Computed values

## Al for Si in plane 2 (site 3, with 4 Si as neighbours) at a contact of amorphous Ni0.50Si0.50 on Si, sample 4
r²SCAN results
dopant-induced volume change: 0.935 Å³
residual energy (dopant removed): 0.0012 eV
abs(ΔV) remaining after removal of the dopant: 0.029 Å³

## Ru (10-15) GB with C at interstitial site 1 and with C and S at the large- and small-volume substitutional sites respectively
PET-MAD (a learned potential) results
segregation energy per point defect: -0.603 eV
interfacial energy of the grain boundary: 0.796 J/m^2
GB expansion eGB: 0.943 Å

## P dopant occupying Si site 9 in the film of an a-Ti0.50(Si,Ge)0.50-on-Si0.5Ge0.5 contact (coordination 4 Ti + 1 Ge + 1 Si, sample 6)
r²SCAN (VASP, relaxed, force limit: 0.01) results
impurity segregation energy from the bulk: -1.43 eV
change in electron Schottky barrier height: 0.015 eV
dopant-induced volume change: -0.715 Å³

## B hop along O-Si(IV)-O (thick rough SiO2/Si(001) interface, model C, around site 34, θ(Si-O-Si) = 150° and 149°, strain ε = +2.0%)
PET-MAD (a learned potential) results
site energy difference (final site minus initial site): -1.42 eV
activation energy for migration: 1.67 eV

## a (10-12) grain boundary in Ru with its roomy atom taken out
r²SCAN results
segregation energy per point defect: -0.393 eV
GB expansion eGB: 0.901 Å
specific grain boundary resistance: 0.8319 fΩ m²

## insertion of Ga(PH2) into the H3Ge–Cl bond
CCSD(T) at the basis limit results
E(separated reactants) − E(complex): 21.54 kJ/mol
insertion barrier ΔE‡: 43.06 kJ/mol
overall reaction energy: -141.54 kJ/mol

## Σ7(123) tungsten grain boundary containing an interstitial fluorine impurity at site 1
PET-MAD (a learned potential) results
segregation energy per point defect: -3.98 eV
GB expansion eGB: 0.651 Å

## Sb hopping along O-Ge(for Si⁴⁺)-O in amorphous SiO2, model C (around 60: Si-O-Si 131° and 129°)
PET-MAD (a learned potential) results
formation energy with the atom's chemical potential taken in crystalline Si: 2.23 eV
site energy difference (final site minus initial site): -0.0681 eV

## oxygen on -3.5%-strained Ru_ML/Zn/Ag(111)
PET-MAD (a learned potential) results
E_ads(O) at 1/4 ML: -4.62 eV
oxygen adsorption energy for the coverage step from 1/4 to 1/2 ML: -3.94 eV
incremental adsorption energy of O from 1/2 to 1 ML coverage: -3.25 eV
ω⊥ of adsorbed O at θ = 1/4 ML: 509 cm⁻¹

## substitutional In on Si site 4 of plane 4, with 4 Si nearest neighbors, in sample 2 of an amorphous Ti0.50Si0.50 contact to Si
r²SCAN results
dopant-induced volume change: 6.85 Å³
residual energy (dopant removed): 0.00074 eV
abs(ΔV) remaining after removal of the dopant: 0.22 Å³

## Si/amorphous Ti0.50Si0.50 interface (sample 11) with B in place of Si at site 1 of layer 2 (neighboring atoms: 1 Ti and 4 Si)
a tunnelling model on r²SCAN (VASP, relaxed) results
log10 of the specific contact resistivity in Ω·cm²: -8.90

## O on Tc(0001) under +3% strain
PET-MAD (a learned potential) results
E_ads(O) at 1/4 ML: -4.91 eV
oxygen adsorption energy for the coverage step from 1/4 to 1/2 ML: -4.50 eV
incremental adsorption energy of O from 1/2 to 1 ML coverage: -4.07 eV
ω⊥ of adsorbed O at θ = 1/4 ML: 510 cm⁻¹

## Sb for Ge in plane 5 (site 3, with 2 Ge and 2 Si as neighbours) at a contact of amorphous Ti0.50(Si,Ge)0.50 on Si0.5Ge0.5, sample 2
PET-MAD (a learned potential, unrelaxed) results
impurity segregation energy from the bulk: 0.083 eV

## P hop along Si3+–O–Si4+ bridge no. 2 (bridging angle 125°) in Si(001)–SiO2 interface model B at strain ε = -1.2%
HSE06 (VASP, on relaxed structures, arrangements: 3) results
formation energy with the atom's chemical potential taken in crystalline Si: 3.97 eV
site energy difference (final site minus initial site): 0.681 eV

## In substituting for Ge in plane 3 at the interface of amorphous Ti0.33(Si,Ge)0.67 on Si0.5Ge0.5 (site 4, with 1 Ti, 1 Ge and 3 Si neighbors, sample 4)
r²SCAN (VASP, relaxed, spin orbit: False) results
impurity segregation energy from the bulk: -0.565 eV
change in electron Schottky barrier height: 0.437 eV
dopant-induced volume change: 6.50 Å³

## As hopping along Si¹⁺-O-Sn(for Si⁴⁺) at a Si(110)/SiO2 interface, model A (across 33: Si-O-Si 160°) at +0.7% strain
PET-MAD (a learned potential) results
formation energy with the atom's chemical potential taken in crystalline Si: 2.96 eV
site energy difference (final site minus initial site): -0.835 eV